First-principles data

Compound & Symmetry & Functional & Density of states within about 0.2 eV of the Fermi energy [states/eV per atom] \\
\hline
ScPdP & P-62m & HISS & 0.105 \\